DFT results

| Crystal | Symmetry | Theory | Result |
|---|---|---|---|
| CsO$_{6}$PoSb | Imma | r²SCAN | energy separation between the two highest valence bands 0.01 eV |
| AuO$_{8}$P$_{2}$Ru | P$\bar{1}$ | r²SCAN | number of 2p electrons per oxygen atom in filled states 5.0; occupied O 2p band center relative to the valence band maximum -4.57 eV |